When niobium pentoxide [Pmmn] is calculated with DFT-PBE, the calculated smallest direct gap is 2.942 eV. In experiments on Nb2O5 (orthorhombic, Pbam), the band gap is 3.5 eV.
We ran PET-MAD-S 1.6 (machine-learned potential) on ordered Ga0.5Al0.5P0.75As0.25 [Pm] and found that its V/N is 21.0 Å^3/atom.